Calculated properties

CaReO<sub>4</sub> (001) (I4<sub>1</sub>/a, tetragonal) | r2SCAN | surface energy 0.52 J/m²